Calculated properties

GGA-PBEsol predicts that the F4Ir(1 0 0) surface (Fdd2) (11.7 Å thick) (remark: doubtful) has a largest spin moment on one atom of 1.323 μB.

GGA-PBEsol gives EuCrO4 (I41/amd) a net magnetic moment of 1.17 μB/atom.

HLE17 predicts that the ordered W1.5Mo0.5Cr(1 1 0) surface (P4/mmm) (8.6 Å thick) has a computed band gap of 0.00 eV.

HISS+SOC predicts that the ordered Mg0.5Hg0.5Te(1 0 0) surface (Pmn21) (9.2 Å thick) has a computed band gap of 2.26 eV.

HSE06+D3(BJ) predicts that a Bi-for-Hf substitution in HfS4V (P-3m1) (sublattice concentration 1/6) (remark: doubtful: it includes the strain energy of another functional's geometry) has a substitution energy of 6.15 eV.

r²SCAN gives GaLa2Rh (P21/m) a formation energy of -0.73 eV/atom.

GGA-PBEsol gives a Hf-for-Lu substitution in FrLuS2 (P63/mmc) (sublattice concentration 1/8) (remark: doubtful) a net spin moment of the cell of 0.333 μB and a largest spin moment on one atom of 0.079 μB.

mBEEF gives Cu5GaHg2 (Fmmm) a density of states within about 0.4 eV of the Fermi level of 0.233 states/eV per atom.